First-principles data

formula & space group & theory & remark & result \\
\hline
Nd2Co3Al9 & Cmcm & r²SCAN & metallic, and in good metals electrons carry most of the heat & electronic thermal conductivity by Wiedemann Franz at 300 K 14 W/(m K); bulk over shear modulus 1.46; longitudinal sound speed 6.47 km/s; transverse sound speed 3.87 km/s; mean sound speed 4.28 km/s; Debye temperature 505 K; minimum lattice thermal conductivity 1.2 W/(m K) \\
AlZn$_{3}$Sc$_{4}$ & #166 & r²SCAN & metallic, and in good metals electrons carry most of the heat & electronic thermal conductivity by Wiedemann Franz at 300 K 27 W/(m K); bulk over shear modulus 1.60; longitudinal sound speed 5.79 km/s; transverse sound speed 3.38 km/s; mean sound speed 3.75 km/s; Debye temperature 420 K; minimum lattice thermal conductivity 0.99 W/(m K) \\
Sc2RuIr & Fm-3m & r²SCAN & metallic, and in good metals electrons carry most of the heat & electronic thermal conductivity by Wiedemann Franz at 300 K 210 W/(m K); bulk over shear modulus 2.13; longitudinal sound speed 5.30 km/s; transverse sound speed 2.85 km/s; mean sound speed 3.18 km/s; Debye temperature 373 K; minimum lattice thermal conductivity 0.95 W/(m K) \\
Co$_{2}$CaGe$_{2}$ & #139 & r²SCAN & metallic, and in good metals electrons carry most of the heat & electronic thermal conductivity by Wiedemann Franz at 300 K 55 W/(m K); bulk over shear modulus 1.27; longitudinal sound speed 5.31 km/s; transverse sound speed 3.29 km/s; mean sound speed 3.63 km/s; Debye temperature 429 K; minimum lattice thermal conductivity 1.0 W/(m K) \\
Ti$_{2}$HfN$_{2}$ & #71 & r²SCAN & metallic, and in good metals electrons carry most of the heat & electronic thermal conductivity by Wiedemann Franz at 300 K 33 W/(m K); bulk over shear modulus 1.50; longitudinal sound speed 7.02 km/s; transverse sound speed 4.16 km/s; mean sound speed 4.61 km/s; Debye temperature 595 K; minimum lattice thermal conductivity 1.6 W/(m K) \\
gamma-Nb4N3 & I4/mmm & r²SCAN & metallic, and in good metals electrons carry most of the heat & electronic thermal conductivity by Wiedemann Franz at 300 K 20 W/(m K); bulk over shear modulus 1.93; longitudinal sound speed 7.85 km/s; transverse sound speed 4.34 km/s; mean sound speed 4.84 km/s; Debye temperature 631 K; minimum lattice thermal conductivity 1.8 W/(m K) \\
L12 CuNi$_{3}$ & - & r²SCAN & metallic, and in good metals electrons carry most of the heat & electronic thermal conductivity by Wiedemann Franz at 300 K (PBEsol) 320 W/(m K); bulk over shear modulus 2.34; longitudinal sound speed 5.90 km/s; transverse sound speed 3.08 km/s; mean sound speed 3.44 km/s; Debye temperature 465 K; minimum lattice thermal conductivity 1.4 W/(m K) \\
ZnRh$_{2}$Sr$_{2}$ & #71 & r²SCAN & metallic, and in good metals electrons carry most of the heat & electronic thermal conductivity by Wiedemann Franz at 300 K 38 W/(m K); bulk over shear modulus 2.55; longitudinal sound speed 3.93 km/s; transverse sound speed 1.99 km/s; mean sound speed 2.24 km/s; Debye temperature 236 K; minimum lattice thermal conductivity 0.55 W/(m K) \\
Pt$_{3}$YB & #99 & r²SCAN & metallic, and in good metals electrons carry most of the heat & electronic thermal conductivity by Wiedemann Franz at 300 K 78 W/(m K); bulk over shear modulus 3.11; longitudinal sound speed 4.41 km/s; transverse sound speed 2.09 km/s; mean sound speed 2.35 km/s; Debye temperature 279 K; minimum lattice thermal conductivity 0.76 W/(m K) \\
MoRuGe & P-6m2 & r²SCAN & metallic, and in good metals electrons carry most of the heat & electronic thermal conductivity by Wiedemann Franz at 300 K 51 W/(m K); bulk over shear modulus 2.55; longitudinal sound speed 6.09 km/s; transverse sound speed 3.09 km/s; mean sound speed 3.46 km/s; Debye temperature 423 K; minimum lattice thermal conductivity 1.1 W/(m K) \\
Nb$_{2}$BC & #63 & r²SCAN & metallic, and in good metals electrons carry most of the heat & electronic thermal conductivity by Wiedemann Franz at 300 K (PBEsol) 31 W/(m K); bulk over shear modulus 1.60; longitudinal sound speed 8.16 km/s; transverse sound speed 4.76 km/s; mean sound speed 5.28 km/s; Debye temperature 697 K; minimum lattice thermal conductivity 1.9 W/(m K) \\
AuCuPt$_{4}$ & #123 & r²SCAN & metallic, and in good metals electrons carry most of the heat & electronic thermal conductivity by Wiedemann Franz at 300 K 55 W/(m K); bulk over shear modulus 4.64; longitudinal sound speed 3.92 km/s; transverse sound speed 1.60 km/s; mean sound speed 1.81 km/s; Debye temperature 219 K; minimum lattice thermal conductivity 0.65 W/(m K) \\
NiIrSn4 & P4/mmm & r²SCAN & metallic, and in good metals electrons carry most of the heat & electronic thermal conductivity by Wiedemann Franz at 300 K 60 W/(m K); bulk over shear modulus 2.56; longitudinal sound speed 4.17 km/s; transverse sound speed 2.11 km/s; mean sound speed 2.37 km/s; Debye temperature 257 K; minimum lattice thermal conductivity 0.62 W/(m K) \\
NiMnP & #189 & r²SCAN & metallic, and in good metals electrons carry most of the heat & electronic thermal conductivity by Wiedemann Franz at 300 K (PBEsol) 14 W/(m K); bulk over shear modulus 1.66; longitudinal sound speed 6.13 km/s; transverse sound speed 3.54 km/s; mean sound speed 3.93 km/s; Debye temperature 514 K; minimum lattice thermal conductivity 1.4 W/(m K) \\
Zr$_{5}$O$_{2}$N$_{5}$ & #12 & r²SCAN & metallic, and in good metals electrons carry most of the heat & electronic thermal conductivity by Wiedemann Franz at 300 K 13 W/(m K); bulk over shear modulus 1.87; longitudinal sound speed 7.97 km/s; transverse sound speed 4.45 km/s; mean sound speed 4.96 km/s; Debye temperature 645 K; minimum lattice thermal conductivity 1.8 W/(m K) \\
HfZrW4 & F-43m & r²SCAN & metallic, and in good metals electrons carry most of the heat & electronic thermal conductivity by Wiedemann Franz at 300 K 66 W/(m K); bulk over shear modulus 2.33; longitudinal sound speed 4.85 km/s; transverse sound speed 2.53 km/s; mean sound speed 2.83 km/s; Debye temperature 320 K; minimum lattice thermal conductivity 0.79 W/(m K) \\
RhCaSi & #129 & r²SCAN & metallic, and in good metals electrons carry most of the heat & electronic thermal conductivity by Wiedemann Franz at 300 K 39 W/(m K); bulk over shear modulus 1.46; longitudinal sound speed 5.51 km/s; transverse sound speed 3.29 km/s; mean sound speed 3.64 km/s; Debye temperature 403 K; minimum lattice thermal conductivity 0.93 W/(m K) \\
ZrTi3N4 & Pm-3m & r²SCAN & metallic, and in good metals electrons carry most of the heat & electronic thermal conductivity by Wiedemann Franz at 300 K 33 W/(m K); bulk over shear modulus 1.54; longitudinal sound speed 9.45 km/s; transverse sound speed 5.58 km/s; mean sound speed 6.18 km/s; Debye temperature 847 K; minimum lattice thermal conductivity 2.4 W/(m K) \\
Sc6Ga2N & Fm-3m & r²SCAN & metallic, and in good metals electrons carry most of the heat & electronic thermal conductivity by Wiedemann Franz at 300 K 9.8 W/(m K); bulk over shear modulus 1.80; longitudinal sound speed 5.98 km/s; transverse sound speed 3.38 km/s; mean sound speed 3.76 km/s; Debye temperature 421 K; minimum lattice thermal conductivity 1.0 W/(m K) \\
AuAgMg$_{2}$ & #123 & r²SCAN & metallic, and in good metals electrons carry most of the heat & electronic thermal conductivity by Wiedemann Franz at 300 K 150 W/(m K); bulk over shear modulus 2.50; longitudinal sound speed 3.86 km/s; transverse sound speed 1.97 km/s; mean sound speed 2.21 km/s; Debye temperature 252 K; minimum lattice thermal conductivity 0.64 W/(m K) \\
BaLiGe$_{2}$ & #62 & r²SCAN & metallic, and in good metals electrons carry most of the heat & electronic thermal conductivity by Wiedemann Franz at 300 K 21 W/(m K); bulk over shear modulus 1.44; longitudinal sound speed 4.01 km/s; transverse sound speed 2.41 km/s; mean sound speed 2.66 km/s; Debye temperature 269 K; minimum lattice thermal conductivity 0.56 W/(m K) \\
Hf$_{3}$Si & #139 & r²SCAN & metallic, and in good metals electrons carry most of the heat & electronic thermal conductivity by Wiedemann Franz at 300 K (PBEsol) 16 W/(m K); bulk over shear modulus 2.38; longitudinal sound speed 4.00 km/s; transverse sound speed 2.08 km/s; mean sound speed 2.32 km/s; Debye temperature 257 K; minimum lattice thermal conductivity 0.62 W/(m K) \\
CuNi$_{4}$La$_{2}$B$_{4}$ & #12 & r²SCAN & metallic, and in good metals electrons carry most of the heat & electronic thermal conductivity by Wiedemann Franz at 300 K 8.5 W/(m K); bulk over shear modulus 2.08; longitudinal sound speed 5.60 km/s; transverse sound speed 3.03 km/s; mean sound speed 3.38 km/s; Debye temperature 430 K; minimum lattice thermal conductivity 1.2 W/(m K) \\
WTa$_{3}$ & #65 & r²SCAN & metallic, and in good metals electrons carry most of the heat & electronic thermal conductivity by Wiedemann Franz at 300 K 53 W/(m K); bulk over shear modulus 3.40; longitudinal sound speed 4.25 km/s; transverse sound speed 1.95 km/s; mean sound speed 2.20 km/s; Debye temperature 253 K; minimum lattice thermal conductivity 0.68 W/(m K) \\
CrB-type SrSi & Cmcm & r²SCAN & metallic, and in good metals electrons carry most of the heat & electronic thermal conductivity by Wiedemann Franz at 300 K 18 W/(m K); bulk over shear modulus 1.39; longitudinal sound speed 5.14 km/s; transverse sound speed 3.11 km/s; mean sound speed 3.44 km/s; Debye temperature 339 K; minimum lattice thermal conductivity 0.69 W/(m K) \\
B2 GaCo & #221 & r²SCAN & metallic, and in good metals electrons carry most of the heat & electronic thermal conductivity by Wiedemann Franz at 300 K 110 W/(m K); bulk over shear modulus 2.00; longitudinal sound speed 5.81 km/s; transverse sound speed 3.18 km/s; mean sound speed 3.55 km/s; Debye temperature 466 K; minimum lattice thermal conductivity 1.3 W/(m K) \\
La2PdPt & Amm2 & r²SCAN & metallic, and in good metals electrons carry most of the heat & electronic thermal conductivity by Wiedemann Franz at 300 K 34 W/(m K); bulk over shear modulus 3.93; longitudinal sound speed 3.36 km/s; transverse sound speed 1.47 km/s; mean sound speed 1.66 km/s; Debye temperature 168 K; minimum lattice thermal conductivity 0.41 W/(m K) \\
Al$_{2}$LaSi$_{2}$ & #164 & r²SCAN & metallic, and in good metals electrons carry most of the heat & electronic thermal conductivity by Wiedemann Franz at 300 K 36 W/(m K); bulk over shear modulus 1.79; longitudinal sound speed 5.96 km/s; transverse sound speed 3.37 km/s; mean sound speed 3.75 km/s; Debye temperature 400 K; minimum lattice thermal conductivity 0.91 W/(m K) \\
Nb7B4C4 & Immm & r²SCAN & metallic, and in good metals electrons carry most of the heat & electronic thermal conductivity by Wiedemann Franz at 300 K 26 W/(m K); bulk over shear modulus 1.47; longitudinal sound speed 8.62 km/s; transverse sound speed 5.15 km/s; mean sound speed 5.70 km/s; Debye temperature 765 K; minimum lattice thermal conductivity 2.1 W/(m K) \\
Mo$_{4}$WTa & #65 & r²SCAN & metallic, and in good metals electrons carry most of the heat & electronic thermal conductivity by Wiedemann Franz at 300 K 120 W/(m K); bulk over shear modulus 2.21; longitudinal sound speed 5.80 km/s; transverse sound speed 3.08 km/s; mean sound speed 3.44 km/s; Debye temperature 407 K; minimum lattice thermal conductivity 1.0 W/(m K) \\
HfCuSn & P63mc & r²SCAN & metallic, and in good metals electrons carry most of the heat & electronic thermal conductivity by Wiedemann Franz at 300 K 23 W/(m K); bulk over shear modulus 1.74; longitudinal sound speed 4.32 km/s; transverse sound speed 2.46 km/s; mean sound speed 2.74 km/s; Debye temperature 309 K; minimum lattice thermal conductivity 0.74 W/(m K) \\
Ti4CO & I41md & r²SCAN & metallic, and in good metals electrons carry most of the heat & electronic thermal conductivity by Wiedemann Franz at 300 K 20 W/(m K); bulk over shear modulus 1.84; longitudinal sound speed 8.37 km/s; transverse sound speed 4.70 km/s; mean sound speed 5.23 km/s; Debye temperature 669 K; minimum lattice thermal conductivity 1.8 W/(m K) \\